{"compound": "platinum dialuminide", "space_group": "Fm-3m", "system": "in the unit cell of PtIn₂", "method": "DFT (LDA)", "density of states within about 0.2 eV of the Fermi energy [states/eV per atom]": 0.446, "average Fermi velocity [10⁵ m/s]": 9.355}
{"compound": "Nb₂TaHfN₄", "space_group": "P4/mmm", "method": "DFT-PBEsol", "density of states within about 0.2 eV of the Fermi energy [states/eV per atom]": 0.430}
{"compound": "WCrN₂", "space_group": "Pmm2", "system": "[010]–[001] shear strain: +4.5%", "method": "DFT-PBE", "remark": "doubtful", "density of states within about 0.2 eV of the Fermi energy [states/eV per atom]": 0.651, "average Fermi velocity [10⁵ m/s]": 3.210, "E_strained − E_unstrained [meV per atom]": 13.40, "shearing stress [GPa]": 10.23}
{"compound": "Al₂NiRh", "space_group": "P4/mmm", "method": "WC", "density of states within about 0.2 eV of the Fermi energy [states/eV per atom]": 0.544, "average Fermi velocity [10⁵ m/s]": 5.023}
{"compound": "hcp elemental tantalum", "method": "DFT-PBEsol", "density of states within about 0.2 eV of the Fermi energy [states/eV per atom]": 1.234, "average Fermi velocity [10⁵ m/s]": 5.168, "relative energy vs. the P42/mnm polymorph [meV per atom]": 281.2}
{"compound": "SnSi4C3Ge2", "space_group": "P3m1", "method": "rVV10", "density of states within about 0.2 eV of the Fermi energy [states/eV per atom]": 0.230}
{"compound": "Ru2FeNi", "space_group": "C2/m", "method": "DFT-PBEsol", "density of states within about 0.2 eV of the Fermi energy [states/eV per atom]": 1.177, "average Fermi velocity [10⁵ m/s]": 3.450, "spin polarisation of the electronic states near the Fermi level [%]": -4.78, "maximum local spin moment [μ_B]": 2.034}
{"compound": "Zn₃CrAs₂Cl₂", "space_group": "Cmm2", "system": "[010]–[001] shear strain: +6.75%", "method": "r²SCAN+rVV10", "density of states within about 0.2 eV of the Fermi energy [states/eV per atom]": 0.230, "spin polarisation of the electronic states near the Fermi level [%]": 95.58, "maximum local spin moment [μ_B]": 3.455}